{"compound": "zinc silicon diarsenide", "space_group": "P3m1", "method": "LDA", "energy of formation [eV/atom]": -0.07, "lab value": "ZnSiAs2 (I-42d): formation enthalpy = -92.9 kJ/mol"}
{"compound": "Cr4Mn3O12Sr", "space_group": "Im-3", "method": "PBE+U", "energy of formation [eV/atom]": -2.30}
{"compound": "FeO3Ti", "space_group": "Cmcm", "method": "revTPSS", "remark": "doubtful: it includes the strain energy of another functional's geometry", "energy of formation [eV/atom]": -2.12, "lab value": "FeO3Ti (ilmenite, R-3): formation enthalpy = -2.5688 eV/atom (298 K)"}
{"compound": "HfN4O2Si2Ti", "space_group": "P1", "method": "SevenNet-l3i5+D3(BJ) (machine-learned potential)", "energy of formation [eV/atom]": -1.83}